Task: estimate the PBEsol result for the (110) surface plane of Co5Si (P4/mmm, No. 123) (thickness t = 9.1 Å).
Answer: surface energy γ 2.48 J m⁻²

Q: What does HSE06 give for the (0001) surface of TiW3 (R-3m) (5.5 Å film)?
A: The theoretical E_gap is 0.00 eV.

Q: What does HLE17 give for the (001) surface plane of Al3Fe (P4_2/mnm, No. 136) (thickness t = 15.7 Å) (remark: doubtful: the gap is so narrow that the bands may be crossed or inverted)?
A: The theoretical E_gap is 0.06 eV.

Task: estimate the HISS result for a (11-20) film of SrRh2Zn (about 11 Å thick (on the ordered crystal's own axes)).
Answer: theoretical E_gap 0.00 eV